| crystal | case | method | remark | core-level Hf 4f7/2 binding-energy shift (relative to the substrate's own line) [eV] |
|---|---|---|---|---|
| bare monoclinic HfO2(-111) | surface Hf atom (bonded to 6 O, and to O of the adsorbate; 1.1 Å below the adsorbate-free surface's top heavy atom) beside intact adsorbed SiMe3(OMe), coverage 0.76 per nm² | HSE06 ΔSCF on r²SCAN+rVV10 geometries | its lab check passed, but had no case like this; less sure for a transition metal in a compound | 0.36 |